r2SCAN+rVV10 run on Pca21 HfO2 with N replacing 3.12% of the anions and H replacing 3.12% of the anions, stress-free Hf32O60N2H2 supercell, uniform polarization switching with interchange of the polar and nonpolar layers finished: average displacement of the anions with respect to the cations = 0.561 Å, effective charge per anion over the polarization reversal path = -1.93 e
r2SCAN+rVV10 run on HfO2 (polar orthorhombic Pca2₁) doped with Y on 6.25% of the cation sublattice and charge-balanced by vacancies on 1.56% of O sites, (001) layer under equibiaxial strain of -2%, one Hf30Y2O63 special quasi-random cell, domain-wall-free polarization reversal through the tetragonal phase finished: average displacement of the anions with respect to the cations = 0.557 Å, effective charge per anion over the polarization reversal path = -2.02 e
r2SCAN+rVV10 run on wurtzite ZnO with 4.17% Li and 4.17% B on the cation sublattice, zero stress, one Zn44Li2B2O48 SQS supercell, coherent switching path through the planar layered-hexagonal structure finished: average displacement of the anions with respect to the cations = 1.242 Å, effective charge per anion over the polarization reversal path = -2.00 e
r2SCAN+rVV10 run on polar o-Hf0.5Zr0.5O2 co-doped with cation-site Y (6.25%) and anion-site H (3.12%), σ = 0, Hf15Zr15Y2O62H2 SQS (one configuration), homogeneous P reversal through P4_2/nmc finished: average displacement of the anions with respect to the cations = 0.554 Å, effective charge per anion over the polarization reversal path = -1.89 e